monoclinic HfO$_2$ (hafnium oxide) [No. 14], baddeleyite structure, axes a < b < c, β = 100°, in compression along [001], other stresses relaxed
functional: r2SCAN
remark: the structure may change to another form before the highest stress; past the first instability in r2SCAN
distance between the Hf-O neighbours that the load stretches most (at 26% compressive strain): 2.235 Å
distance between the Hf-O neighbours that the load stretches most (at 27% compressive strain): 2.254 Å
distance between the Hf-O neighbours that the load stretches most (at 28% compressive strain): 2.271 Å
distance between the Hf-O neighbours that the load stretches most (at 30% compressive strain): 2.303 Å